With HISS + one-dimensional multiphonon theory with HSE06 coupling, we obtain for an Al–F defect pair (Al_Ga–Fᵢ) in Ga1 In1 O4 Zn1 [P2/m] (ordered-cation model, N↑ − N↓ equivalent to 2 μB at q = +1 and 1 μB at q = 0) (remark: the same atoms are lower as another defect; from an extrapolated curve; other routes probably dominate; such values missed their lab check badly, and real capture can be far faster) a direct non-radiative multiphonon capture cross-section for electrons at 300 K, defect initially in charge state +1 of 2.7e-21 cm².

With r2SCAN + one-dimensional multiphonon theory with HSE06 coupling, we obtain for a Sn–Ta defect pair (SnHf–TaHf) in baddeleyite-type HfO₂ (total spin moment of 0 μB in the -1 charge state and 1 μB in the -2 charge state, with a metastable structure in the -1 charge state) (remark: from an extrapolated curve; such values missed their lab check badly, and real capture can be far faster) a direct non-radiative multiphonon capture cross-section for electrons at 300 K, defect initially in charge state -1 of 9.8e-17 cm².

Calculations on a Sc-for-Sn substitution (ScSn) in rutile SnO₂ (spin state with total moment 2 μB for defect charge +1 and 1 μB for defect charge 0) with HISS + one-dimensional multiphonon theory with HSE06 coupling (remark: other routes probably dominate; such values missed their lab check badly, and real capture can be far faster) yield a direct non-radiative multiphonon capture cross-section for electrons at 300 K, defect initially in charge state +1 of 2.1e-24 cm².

Calculations on an In–O defect pair (In_Si–Oᵢ) in diamond cubic Si (spin state with total moment 1 μB for defect charge 0 and 0 μB for defect charge -1) with HSE06 + one-dimensional multiphonon theory (remark: the pair isn't bound at some charges; one vibration describes it poorly; from an extrapolated curve; near or past the s-wave limit, so it only shows fast capture; such values missed their lab check badly, and real capture can be far faster) yield a hole capture cross section by direct multiphonon emission at 300 K for the defect in charge state -1 of 2.2e-13 cm², a hole capture cross section by direct multiphonon emission at 150 K for the defect in charge state -1 of 3.7e-13 cm², a hole capture cross section by direct multiphonon emission at 450 K for the defect in charge state -1 of 1.5e-13 cm², a direct multiphonon hole capture coefficient at 300 K for the defect in charge state -1 of 3.4e-06 cm³/s and an activation energy of the hole capture cross section near 300 K for charge state -1 of -0.02 eV.

Calculations on interstitial N in wurtzite AlN [P63mc] (net spin 1 μB at charge -2 and 0 μB at charge -3) with r2SCAN + one-dimensional multiphonon theory with HSE06 coupling (remark: one charge is never the lowest (negative U); such values missed their lab check badly, and real capture can be far faster) yield a direct non-radiative multiphonon capture cross-section for electrons at 300 K, defect initially in charge state -2 of 9.4e-21 cm².

With DD-r2SCAN + one-dimensional multiphonon theory with HSE06 coupling, we obtain for a Mn-for-Ti substitution (MnTi) in rutile TiO₂ (spin state with total moment 3 μB for defect charge 0 and 4 μB for defect charge -1) (remark: depends on the cell's size; the host also self-traps holes; other routes probably dominate; such values missed their lab check badly, and real capture can be far faster) a hole capture cross section by direct multiphonon emission at 300 K for the defect in charge state -1 of 1.6e-20 cm².

With r2SCAN + one-dimensional multiphonon theory with HSE06 coupling, we obtain for Al on Si's site next to a vacancy of N in β-Si3N4 [P63/m] (on the N site with 3 Si neighbours at a mean 1.73 Å, net spin 0 μB at charge 0 and 1 μB at charge -1) (remark: from an extrapolated curve; such values missed their lab check badly, and real capture can be far faster) a direct non-radiative multiphonon capture cross-section for electrons at 300 K, defect initially in charge state 0 of 6.1e-18 cm².

With HISS + one-dimensional multiphonon theory with HSE06 coupling, we obtain for a Zr–vacancy defect pair (ZrGa–VGa) in beta-Ga₂O₃ [C2/m] (Ga sites with 4 O ligands, mean bond length 1.84 Å, and 4 O ligands, mean bond length 1.84 Å, net spin moment 2 μB when the charge is +2 and 1 μB when it is +1) (remark: the same atoms are lower as another defect; one charge is never the lowest (negative U); the pair isn't bound at some charges; the carrier changes its orbital on the way; one vibration describes it poorly; the host also self-traps holes; from an extrapolated curve; other routes probably dominate; the repulsion is overstated; such values missed their lab check badly, and real capture can be far faster) a hole capture cross section by direct multiphonon emission at 300 K for the defect in charge state +1 of 1.8e-20 cm².

With HISS + one-dimensional multiphonon theory with HSE06 coupling, we obtain for an Au-for-Zr substitution (AuZr) in m-ZrO₂ (total spin moment of 1 μB in the -2 charge state and 0 μB in the -3 charge state, with a metastable structure in the -3 charge state) (remark: depends on where the coupling is taken; such values missed their lab check badly, and real capture can be far faster) a direct non-radiative multiphonon capture cross-section for electrons at 300 K, defect initially in charge state -2 of 7.2e-18 cm².

With HISS + one-dimensional multiphonon theory with HSE06 coupling, we obtain for a pair made of an As-for-Si substitution and a vanadium-for-Si substitution in 4H-SiC (on a hexagonal Si lattice site and a quasi-cubic Si lattice site, respectively, total spin moment 0 μB in the +2 charge state and 1 μB in the +1 charge state) (remark: the pair isn't bound at some charges; other routes probably dominate; such values missed their lab check badly, and real capture can be far faster) a hole capture cross section by direct multiphonon emission at 300 K for the defect in charge state +1 of 3e-20 cm².

Calculations on Sn on Ga's site next to interstitial H in wurtzite GaN [P63mc] (net spin 0 μB at charge +2 and 1 μB at charge +1, in a metastable form at charge +2) with DD-r2SCAN + one-dimensional multiphonon theory with HSE06 coupling (remark: one charge is never the lowest (negative U); the pair isn't bound at some charges; one vibration describes it poorly; from an extrapolated curve; other routes probably dominate; such values missed their lab check badly, and real capture can be far faster) yield a direct non-radiative multiphonon capture cross-section for electrons at 300 K, defect initially in charge state +2 of 1.2e-13 cm².